First-principles data

According to r²SCAN+U, K2TlUCl6 (C2/m) has an effective density of valence states at 300 K of 7.6e+20 per cm³, a distance to the next valence band of its spin of 0.04 eV and a distance to the valence top of the other spin of 2.59 eV.